Formula; Symmetry; Case; Method; Remark; Reciprocal of the direction-averaged inverse hole effective mass [mₑ]
ScIn3N4; Pc; using the In3AlN4 cell parameters; DFT (PBEsol); doubtful; 0.464